Computed values

Calculations on HfNbAs (space group #62) with DFT-r2SCAN yield a D(E_F) with spin-orbit interaction of 0.45 per eV per atom.
With r²SCAN+U, we obtain for Ag2BiCuF8 (space group #2) a D(E_F) with spin-orbit interaction of 0.38 per eV per atom.
Calculations on CuAu6In3 (space group #148) with DFT-r2SCAN yield a D(E_F) with spin-orbit interaction of 0.31 per eV per atom.
Calculations on Ca2YIrO6 (space group #14) with DFT-r2SCAN yield a D(E_F) with spin-orbit interaction of 0.21 per eV per atom and an atomisation energy per atom including spin-orbit effects of 5.78 eV per atom.
With DFT-r2SCAN, we obtain for Y2Pt9Cu (space group #123) a D(E_F) with spin-orbit interaction of 0.85 per eV per atom and an atomisation energy per atom including spin-orbit effects of 5.55 eV per atom.
With DFT-r2SCAN, we obtain for YPt2Si2 (space group #139) a D(E_F) with spin-orbit interaction of 0.51 per eV per atom and an atomisation energy per atom including spin-orbit effects of 5.81 eV per atom.
Calculations on La5Sb3 (space group #193) with r²SCAN+rVV10 yield a D(E_F) with spin-orbit interaction of 0.82 per eV per atom.
With r²SCAN+rVV10, we obtain for Tl2RhCl6 (space group #148) a D(E_F) with spin-orbit interaction of 0.56 per eV per atom.